Calculations on CH2C(C)C(CH3)CO* dissociation to CHC(C)C(CH3)CO* + H* at the (10-15) surface of ruthenium with rev-vdW-DF2 (remark: not checked against measurements) yield a ΔE of reaction with adsorbates at infinite separation of 0.23 eV.
Calculations on the reaction MoO(acac)2* → MoO(acac)* + acac* on Mo(110) (acac: acetylacetonate) with RPBE//rev-vdW-DF2 (remark: this method puts whole depositions too far uphill) yield a ΔE of reaction with adsorbates at infinite separation of -1.17 eV.